compound  space group  method  result
Ge7 Mg1 Rh3  R-3c, no. 167  r²SCAN  interband ε$_{2}$ at 0.5 eV 41; interband ε$_{2}$ at 0.75 eV 29; interband ε$_{2}$ at 1 eV 35; interband ε$_{2}$ at 1.25 eV 31; interband ε$_{2}$ at 1.5 eV 30; interband ε$_{2}$ at 2 eV 25
Co1 O14 S2 Sm2 Te2  P-1, no. 2  r2SCAN+U  single-crystal elastic constant C45 3.6 GPa; single-crystal elastic constant C46 -4.6 GPa; single-crystal elastic constant C56 9.3 GPa
Ce1 F1 Se1  P4/nmm, no. 129  r²SCAN  average volume per atom 20.1 Å³/atom
Ag2 Br8 Mn3  R-3m, no. 166  HSE06  theoretical bandgap 3.68 eV
Na2ZnU2(C2O4)6·4H2O  No. 2  r2SCAN+U  single-crystal elastic constant C11 110 GPa; single-crystal elastic constant C12 17.6 GPa; single-crystal elastic constant C13 22.5 GPa; single-crystal elastic constant C22 90.0 GPa; single-crystal elastic constant C23 26.4 GPa; single-crystal elastic constant C33 69.7 GPa
Mn3 N4  Pnma, no. 62  r²SCAN  DOS(E$_{F}$) 0.19 per eV per atom
Cs2S2O8  P21/c  r²SCAN  effective mass m$_{n}$* for electrons 6° away from the a axis 12 m₀
Ag1 Al5 Ga4  C2/m, no. 12  r²SCAN  Al 3p electron count per atom (filled states) 2.0; occupied Al 3p band center relative to the Fermi level -4.67 eV